Calculations on gold interstitial in amorphous W<sub>50</sub>Si<sub>20</sub>N<sub>30</sub> (relaxed from the largest voids, mean over sites) with DFT-r2SCAN (remark: a learned potential made the glass) yield an Au Bader charge at the local minimum of -0.82 e, a Bader volume of Au at its equilibrium site of 19.6 Å3, a magnetic moment of Au at rest (not at a saddle point) of 0 Bohr magnetons and a minimum interatomic distance to Au at its resting site of 2.51 Å.
With DFT-r2SCAN, we obtain for Au on C's site in HfC (space group Fm-3m) a Bader charge on Au of -1.10 e, a local magnetic moment on Au of 0 Bohr magnetons, an Ω<sub>rel</sub> of 17.8 Å3, a nearest Au–Hf separation of 2.57 Å and a nearest Au–C separation of 3.28 Å.
Calculations on Au migration by the vacancy mechanism in Ni2Al3 (space group P-3m1) (on Al's site, paired with a vacancy of Al) with DFT-r2SCAN yield a Bader charge on Au at the saddle point of -1.07 e, a transition-state gold magnetic moment of 0 Bohr magnetons, a V<sub>rel</sub> (saddle point) of 1.0 Å3, a shortest Au-Ni interatomic distance at the saddle point of 2.47 Å and a shortest Au-Al interatomic distance at the saddle point of 2.66 Å.
With DFT-r2SCAN, we obtain for an extra Au atom in hydrogenated amorphous silicon carbonitride (SiCN:H) with 39% H (charge +3, mean over cells' lowest sites) (remark: the glass is a bond-switching model; charge or spin leaves the guest in some cells) a Bader charge on the Au atom of 0.15 e and a N↑ − N↓ of 0.5 Bohr magnetons.
With DFT-r2SCAN, we obtain for an extra Au atom in organosilicate glass (SiCOH) with CH2 as a quarter of its bridges (charge +3, mean over cells' lowest sites) (remark: the glass is a bond-switching model) a Bader charge on the Au atom of 0.24 e and a N↑ − N↓ of 0.0 Bohr magnetons.
Calculations on an extra Au atom in amorphous W39Si23N38 (relaxed from the largest voids, mean over sites) with DFT-r2SCAN (remark: a learned potential made the glass) yield a Bader partial charge of gold at the transition state of the lowest-activation-energy hop of -0.50 e, a volume enclosed by the zero-flux surfaces around Au at the lowest-barrier hop's saddle point of 21.5 Å3, an Au magnetic moment at the saddle point of the easiest hop of 0 Bohr magnetons and a minimum Au–neighbour separation at the saddle point of the most facile hop of 2.28 Å.
With DFT-r2SCAN, we obtain for gold substituting for niobium in niobium disilicide (space group P6<sub>2</sub>22, No. 180) a Bader charge on Au of -0.76 e, a local magnetic moment on Au of 0 Bohr magnetons, an Ω<sub>rel</sub> of 1.9 Å3, a nearest Au–Si separation of 2.67 Å and a nearest Au–Nb separation of 3.23 Å.
With DFT-r2SCAN, we obtain for diffusion of interstitial gold in iridium oxide (space group P4<sub>2</sub>/mnm, No. 136) (remark: a structure wasn't relaxed in its final electronic state) a gold Bader net charge in the minimum-energy state of 0.66 e, a magnetic moment of Au in the lowest-energy state of 0 Bohr magnetons, a ground-state relaxation volume of 14.9 Å3, a shortest Au–O interatomic distance in the most stable configuration of 2.00 Å and a shortest Au–Ir interatomic distance in the most stable configuration of 2.46 Å.
Calculations on gold interstitial in amorphous Ru<sub>50</sub>Ti<sub>50</sub> (relaxed from the largest voids, mean over sites) with DFT-r2SCAN (remark: a learned potential made the glass) yield a Bader partial charge of gold at the transition state of the lowest-activation-energy hop of -1.24 e, a volume enclosed by the zero-flux surfaces around Au at the lowest-barrier hop's saddle point of 22.7 Å3, an Au magnetic moment at the saddle point of the easiest hop of 0 Bohr magnetons and a minimum Au–neighbour separation at the saddle point of the most facile hop of 2.50 Å.